Simulation summary

HSE06 run on rhombohedral La2MgGeO6 [R-3, no. 148], -2% biaxial strain in the (0001) plane finished: calculated band gap = 6.0 eV
r2SCAN run on orthorhombic PtNa2S2 [Immm, no. 71] finished: hole mass (harmonic mean over directions) = 1.135 m_e
PBEsol+SOC run on hexagonal AlFe6Ge2 [P-62m, no. 189] finished: density of states within about 0.2 eV of the Fermi level = 0.878 states/eV per atom, largest spin moment on one atom = 2.128 μB, largest orbital moment on one atom, in size = 0.065 μB
HSE06+D3(BJ) run on rhombohedral Sc2GeI2 [R-3m, no. 166] finished: calculated smallest direct gap = 1.193 eV